First-principles data

Compound, Space group, System, Theory, Remark, EA [eV]
Cs2ReFBr5(100) slab, I4mm, 14.9 Å film, r²SCAN+D3(BJ), not the ground state, 4.38
W5S7Se3, -, "Sb substituting for S (site 3 of 7) in a sheet, 1 in 14", HISS, -, 5.31
Ba3SnCl2, -, "film with its surfaces parallel to the (010) planes, about 10 Å thick (on the ordered crystal's own axes), with Ca for the outermost Ba", hybrid DFT (HSE06), -, 2.72
Tl2ReCl6, Fm-3m, "(111) surface, 11.2 Å film", DFT (r2SCAN), not the ground state, 4.53
SrBeAsH(11-20) slab, P3m1, 5.9 Å film, r²SCAN+D3(BJ), -, 2.94
Mo2SSeTe2, -, "Bi atom occupying a Se lattice site (BiSe) in a sheet, 1 in 6", HSE12, doubtful, 4.83
Sn2SSe3, P-1, "isolated sheet, 1 layer", rev-vdW-DF2, -, 5.51
InAlS2, C2/m, "(110) surface, 10.1 Å film", DFT-PBEsol, -, 4.37
KHgSe, C2/m, "(001) surface, 21.7 Å film", WC, -, 2.52
InGaPAs(010) slab, Pmm2, 10.2 Å film, DFT-PBEsol, -, 4.23
Ga2Al3N5(010) slab, C2/m, 8.2 Å film, hybrid DFT (HSE06), -, 2.02
InSbSe3, -, "Pb atom occupying an In lattice site (PbIn) in a sheet, 14.3% Pb", DFT (r2SCAN), doubtful, 5.42
HgTeSe2, -, "Sb atom occupying a Se lattice site (SbSe) in a sheet, 1 in 24", DFT (r2SCAN), doubtful, 5.47
SrScIn, P4/nmm, "(100) surface, 4.9 Å film", rMS-RPBEl, -, 2.24
ScCuOS, P4/nmm, "(100) surface, 10.8 Å film", HISS, "doubtful: the cells may differ in a second way, such as a distortion that only some of them made, so their differences needn't come from the stated change", 1.95
MgTi3O6(11-20) slab, R-3, 7.7 Å film, DFT (r2SCAN), -, 3.84